Simulation summary

[a mean-field microkinetic model on r²SCAN+rVV10//rev-vdW-DF2 (worse than guessing on published processes)] thermal ALD of CuAl2 on Al/Cu-terminated θ-CuAl2(101) from [Cu(iPr-amd)]2, then Al(CH3)3, then H2, doses: 10 Pa for 2 s then 100 Pa for 10 s then 100 Pa for 10 s, with 5 s purges, iPr-amd: N,N'-diisopropylacetamidinate (remark: this model missed its lab check; growth from the precursor alone may be false; the precursor already loosens a ligand as it lands; the model has no sink for the precursor's carbon, so any that stays limits growth; saturation is unsure, as dense layers rebuild the surface; growth, off the film's composition, with solid AlN favoured; the amount may depend on the film's assumed reach; the co-reactant alone keeps depositing its own metal; not yet steady): net Al growth per cycle (200 °C) = 1.2 atoms/nm², net Cu growth per cycle (200 °C) = 2.6 atoms/nm²
[a mean-field microkinetic model on rev-vdW-DF2 (worse than guessing on published processes)] Ni2Al3 by thermal atomic layer deposition, NiCp(NO), Al(C2H5)3 (AB sequence), on Al-terminated Ni2Al3(10-11), doses: 10 Pa for 2 s then 100 Pa for 10 s, with 5 s purges (remark: this model missed its lab check; growth from the precursor alone may be false; the model has no sink for the precursor's carbon, so any that stays limits growth; no growth of Ni2Al3, with solid C favoured; that may be false, as this functional puts deposition too far uphill; the co-reactant alone keeps depositing its own metal): net Al growth per cycle (300 °C) = 0.00 atoms/nm², net Ni growth per cycle (300 °C) = 0.00 atoms/nm², net Al growth per cycle (400 °C) = 0.00 atoms/nm², net Ni growth per cycle (400 °C) = 0.00 atoms/nm²